Calculated properties

Formula, Symmetry, System, Theory, Remark, Result
Rh (metallic rhodium), -, "vacancy-mediated Cr diffusion on the Rh sublattice, path: the lowest for long-range travel", r²SCAN, the same calculation in PBEsol missed its lab check, migration volume (positive if pressure raises the barrier) 2.1 Å³; slope of the migration barrier with tensile biaxial strain in the (111) plane (minimum over orientations) -80 meV/%; slope of the migration barrier with tensile biaxial strain in the (111) plane (maximum over orientations) -37 meV/%; slope of the migration barrier with tensile strain under uniaxial stress along [100] (minimum over orientations) -102 meV/%; slope of the migration barrier with tensile strain under uniaxial stress along [100] (maximum over orientations) 30 meV/%
beta-gallia, C2/m, "Ge_i diffusion, path: the lowest for long-range travel along one line, charge +2", r²SCAN, a rival form or path lies close; not checked against measurements, migration volume (positive if pressure raises the barrier) -2.2 Å³; slope of the migration barrier with tensile biaxial strain in the (001) plane 92 meV/%; slope of the migration barrier with tensile strain under uniaxial stress along [100] -1 meV/%